| Compound | Space group | Functional | Remark | Result |
|---|---|---|---|---|
| AgHSe | Cc | PBEsol | - | density ρ 5.637 g cm⁻³; average nearest-neighbor distance 1.865 Å; cell parameter along the b axis 6.817 Å; c-axis length 5.925 Å; lattice parameter β (conventional cell) 90.31 deg |
| V<sub>2</sub>FeCo | P4/mmm | PBEsol | - | cell volume per atom 12 A^3/atom |
| MgTaRh<sub>2</sub> | Fm-3m | AM05 | - | computed band-gap energy 0.0 eV |
| Mg<sub>3</sub>Y<sub>3</sub>RhAgZn | P-6 | LAK | doubtful: it includes the strain energy of another functional's geometry | E<sub>f</sub> -0.4 eV/atom |
| CuRhF<sub>6</sub> | P-31c | r2SCAN | - | a-axis lattice constant 4.793 Å; c-axis length 9.040 Å; density ρ 5.178 g cm⁻³; average nearest-neighbor distance 1.946 Å |
| LaPdPb | P-6m2 | r2SCAN | doubtful | near-Fermi-level density of states (DOS, window half-width ≈ 0.2 eV) 0.359 states/eV per atom; average band velocity magnitude at E<sub>F</sub> 5.742 10⁵ m/s |
| Co2Ag2Ni | I4mm | r2SCAN | doubtful: it relaxed to a cell whose proportions differ from the given one's by over 8% | net magnetization 0.9 μB per atom |
| C<sub>7</sub>H<sub>4</sub>BrNSe | P2<sub>1</sub> | r²SCAN+D3(BJ) | - | computed direct band gap 2.424 eV |